Simulation summary

Task: estimate the DFT (PBEsol) result for Cd3 Mg1 S2 Te2 (space group Pmm2) ((100)-plane biaxial strain: -1.6%).
Answer: V/N 28 Å³ per atom

Task: estimate the r2SCAN+SOC result for HfZrTaNbSn2 (space group Aem2).
Answer: D(E) averaged from about 0.4 eV below to about 0.4 eV above E_F 0.531 states/eV per atom and relative energy vs. C2 ordering -0.538 meV/atom